Computed values

Crystal; Space group; Case; Functional; Remark; Result
cubic Cu; No. 225; step edge parallel to [1-10] between (110) terraces, no reconstruction, monolayer-high; LDA on rescaled PBEsol geometries; "the same calculation in r2SCAN+rVV10 missed its lab check; not converged with the slab's thickness or the k-mesh"; formation energy per unit step length extrapolated to the non-interacting step limit from terrace widths between 5.4 and 16.1 Å 2.9 meV/Å
TiN; Fm-3m; open step along [11-2] on the Ti-ended (111) surface, unreconstructed, one layer high; r2SCAN+rVV10 on rescaled PBEsol geometries; "this method missed its lab check; run without spin, though a magnetic state lies lower; the unreconstructed terrace may be unstable against steps; a single point with large forces left, so relaxing it would change the energy"; formation energy per unit step length extrapolated to the non-interacting step limit from terrace widths between 4.5 and 13.4 Å -224.8 meV/Å